DFT results

DFT (PBEsol) predicts that tetragonal HfCo4Al8 (I4/mmm) (+3% isotropic strain within the (110) plane) has a DOS near E_F (about ±0.4 eV) of 0.623 states/eV per atom, an energy difference ΔE with respect to the unstrained lattice of 21.43 meV/atom and an average in-plane stress (σ_xx + σ_yy)/2 (tensile > 0) of 8.186 GPa. DFT (PBEsol) predicts that rhombohedral In3AlO6 (R3) has a CBM effective mass of 0.20 m0.